Within r2SCAN+rVV10, the etch step (*N)2(*NH)SiF + HCl(g) → (*N)(*NH)SiClF + *NH (HCl breaking the Si-N back bond (to *N)) on β-Si3N4(0001) with 6.0 F and 6.0 NH per nm² (1.50 nm² cell) (remark: this method missed its lab check on barriers; a higher saddle may lie on the way; the saddle covers only a later part of the step; the saddle covers only part of the step) is found to have an E_a,rev of 0.06 eV.